Calculated properties

V$_{3}$Au$_{2}$ (I4/mmm, #139) / PET-OMat-S (machine-learned potential) / softest optical mode frequency at q = 0 (negative if unstable): 70.06 cm^-1
Zr$_{4}$PtAg (P4/mmm, #123) / EAM (force field) / softest optical mode frequency at q = 0 (negative if unstable): 67.95 cm^-1
HfPtGa (P6$_{3}$/mmc, #194) / PBEsol / softest optical mode frequency at q = 0 (negative if unstable): 52.84 cm^-1
Al$_{3}$N$_{2}$P (I$\bar{4}$m2, #119) / LDA / softest optical mode frequency at q = 0 (negative if unstable): 178.2 cm^-1